Cs2CuPu3O12 (C2/m) was studied in DFT (r2SCAN), where its Fermi-level DOS including spin-orbit effects equals 0.10 per eV per atom.